Simulation summary

Q: What does r²SCAN+rVV10//rev-vdW-DF2 give for the reaction Ru(tmm)(CO)3* → Ru(CH2C(CH)CH2)(CO)3* + H* on Ru(10-15) precovered with 8.9 O per nm² (1.69 nm² cell, tmm: trimethylenemethane) (remark: the same calculation in rev-vdW-DF2 missed its lab check on clean surfaces' barriers; the layer has a lower arrangement that the search missed; the layer rearranges into a higher form than its reference, and a lower one may exist; the search may have missed a lower arrangement of the layer; the barrier may be too low, as DFT didn't follow the whole path)?
A: The apparent activation barrier, referenced to the gas-phase reactant is -2.07 eV and the coverage-induced shift of the transition-state energy from its clean-surface value, both relative to the gas phase is 2.63 eV.

Q: What does RPBE//rev-vdW-DF2 give for the surface reaction CH<sub>3</sub>CH(CH<sub>3</sub>)OH* → CH<sub>3</sub>CH(CH<sub>3</sub>)O* + H* over Mo(110) in the presence of 2.3 adsorbed acac groups per nm² (1.75 nm² cell, acac: acetylacetonate) (remark: the layer has a lower arrangement that the search missed; any barrier to entering the layer is left out)?
A: The apparent activation barrier, referenced to the gas-phase reactant is 0.94 eV.